formula	case	functional	remark	result
EtOH adsorbed on bare monoclinic WO3(001)	molecular adsorbate, areal density 0.92 nm⁻²	HSE06-D3//r2SCAN+rVV10	-	E$_{ads}$ (negative for stable adsorption) -1.21 eV
SiFI3 adsorbed on Si-terminated tetragonal MoSi2(112)	-	RPBE//rev-vdW-DF2	the same calculation in rev-vdW-DF2 missed its lab check; an adsorbate has partly split	adsorption energy (negative values indicate binding) -0.64 eV; formation energy referenced to gas-phase HF, SiH$_4$, HI and H$_2$ -3.45 eV